Computed values

V₂ScAgTe₄ in P2₁/m (temperature: 300) was studied in Boltzmann equation in r2SCAN (remark: without scattering by spins), where its isotropic average of the lattice thermal conductivity tensor at room temperature (Boltzmann transport, r2SCAN meta-GGA) equals 0.74 W/m·K, its smallest eigenvalue of the κL tensor at room temperature (r2SCAN-BTE) equals 0.52 W/m·K and its r2SCAN Boltzmann-transport lattice thermal conductivity anisotropy (highest/lowest direction) at room temperature equals 1.75.
InZnNS in Pmn2₁ (temperature: 300, grain: 20) was studied in Boltzmann equation in r2SCAN+rVV10, where its isotropic average of the lattice thermal conductivity tensor at room temperature (Boltzmann transport, r2SCAN meta-GGA) equals 25.94 W/m·K, its smallest eigenvalue of the κL tensor at room temperature (r2SCAN-BTE) equals 22.00 W/m·K, its r2SCAN Boltzmann-transport lattice thermal conductivity anisotropy (highest/lowest direction) at room temperature equals 1.42, its average relative linewidth ⟨Γ/ω⟩ at room temperature from the r2SCAN phonon Boltzmann equation equals 0.77 %, its Wigner coherence term as a fraction of the total lattice thermal conductivity at room temperature (r2SCAN, Boltzmann transport) equals 0.51 % and its direction-averaged lattice thermal conductivity κL for 20 nm grains at room temperature from dispersion-corrected r2SCAN equals 4.53 W/m·K.